DFT results

r²SCAN run on Cm₂H₄Te [R3̄m] finished: conduction-band effective mass parallel to the ab plane = 1.2 mₑ, conduction-band effective mass along c = 4.8 mₑ
r²SCAN run on Al₄Ga₂IrLa [P4/mmm] finished: volume-normalized absorption cross section of a small nanosphere in water (400–700 nm) = 16 μm²/μm³, volume-normalized absorption cross section of a small nanosphere in water (700–1350 nm) = 6.1 μm²/μm³
r2SCAN+rVV10 run on CuNiSr₂ [P6₃/mmc] finished: C11 = 64.1 GPa, C12 = 26.9 GPa, C13 = 11.0 GPa, C33 = 38.2 GPa, C44 = 4.6 GPa
r²SCAN run on Ag8ZnGa6 [R-3] finished: ε1 at 633 nm = -18, ε2 at 633 nm = 23